{"compound": "VO2F", "space_group": "No. 9", "system": "(100) surface plane", "method": "r²SCAN", "surface energy [J/m2]": 0.36}
{"compound": "Al2Be7SiB2O15", "space_group": "No. 160", "method": "r²SCAN", "shear modulus [GPa]": 117, "Young's modulus [GPa]": 294}
{"compound": "GaGeSbO6", "space_group": "P42nm", "system": "temperature: 300, bands: hse06, carriers: electrons, doping: 19", "method": "AMSET (r2SCAN's bands fitted to HSE06's, with spin-orbit coupling)", "Seebeck coefficient with 10¹⁹ electrons per cm³ at 300 K by AMSET [μV/K]": -115, "peak power factor with electrons at 300 K by AMSET [μW/(cm K²)]": 3.9, "peak power factor with electrons at 300 K by AMSET along the best axis [μW/(cm K²)]": 4.4, "ratio of the best axis's peak power factor with electrons at 300 K by AMSET to the worst axis's at that doping": 1.3, "peak figure of merit with electrons at 300 K for an assumed lattice": 0.11}
{"compound": "TiGe3O8", "space_group": "Cmmm", "method": "G0W0 with spin-orbit coupling", "calculated band gap [eV]": 4.10}
{"compound": "Y2W2O9", "space_group": "P21/c", "system": "temperature: 300", "method": "Boltzmann equation in PET-MAD, on a structure that the potential relaxed and DFT didn't", "mean lattice thermal conductivity at 300 K by the Boltzmann equation in a learned potential [W/(m K)]": 3.18, "lattice thermal conductivity in its best direction at 300 K by the Boltzmann equation in a learned potential [W/(m K)]": 4.42, "lattice thermal conductivity in its worst direction at 300 K by the Boltzmann equation in a learned potential [W/(m K)]": 2.08, "ratio of the best direction's lattice thermal conductivity to the worst's at 300 K by the Boltzmann equation in a learned potential": 2.12, "mean lattice thermal conductivity with one isotope of each element at 300 K by the Boltzmann equation in a learned potential [W/(m K)]": 3.18, "mean width of the phonons, as a share of their frequency, at 300 K by the Boltzmann equation in a learned potential [%]": 2.40}
{"compound": "Ni2Co3Ti5Li3Ge5", "space_group": "No. 119", "method": "r²SCAN", "bulk modulus [GPa]": 153}
{"compound": "GaBe4O4N", "space_group": "No. 44", "system": "temperature: 300, grain: 20", "method": "Boltzmann equation in r2SCAN", "mean lattice thermal conductivity at 300 K by the Boltzmann equation in r2SCAN [W/(m K)]": 59.04, "lattice thermal conductivity in its worst direction at 300 K by the Boltzmann equation in r2SCAN [W/(m K)]": 18.56, "ratio of the best direction's lattice thermal conductivity to the worst's at 300 K by the Boltzmann equation in r2SCAN": 4.77, "mean width of the phonons, as a share of their frequency, at 300 K by the Boltzmann equation in r2SCAN [%]": 0.55, "share of the lattice thermal conductivity that is tunnelling between modes at 300 K by the Boltzmann equation in r2SCAN [%]": 0.50, "mean lattice thermal conductivity in r2SCAN at 300 K in grains of 20 nm [W/(m K)]": 18.8}
{"compound": "Al3MgSiP5", "space_group": "No. 21", "method": "r2SCAN+rVV10", "shear modulus [GPa]": 46, "Young's modulus [GPa]": 117}
{"compound": "In4ZnHgRh2", "space_group": "No. 84", "method": "HSE06", "calculated band gap [eV]": 0.00}
{"compound": "Ba3Ge4As6", "space_group": "No. 12", "system": "temperature: 300, bands: hse06, doping: 19", "method": "Boltzmann transport with scattering in proportion to the density of states (r2SCAN's bands fitted to HSE06's, with spin-orbit coupling)", "Seebeck coefficient with 10¹⁹ electrons per cm³ at 300 K, with scattering in proportion to the density of states [μV/K]": -251, "Seebeck coefficient with 10¹⁹ holes per cm³ at 300 K, with scattering in proportion to the density of states [μV/K]": 201}
{"compound": "Sc2Cu2Ba4O9", "space_group": "No. 69", "method": "r2SCAN+U", "shear modulus [GPa]": 47, "Young's modulus [GPa]": 122}
{"compound": "KBaBiNbO6", "space_group": "F-43m", "method": "r2SCAN, from the Fermi surface", "mean plasma frequency [eV]": 3.00}